Simulation summary

orthorhombic Pt4CoPd (space group Pmmm, no. 47) by EAM (force field) -> volume per atom 14 A^3/atom
rhombohedral Zn4CdSe4Te (space group R3m, no. 160) by Stillinger-Weber (force field) (remark: without LO-TO splitting) -> ω_max(Γ) 326 cm^-1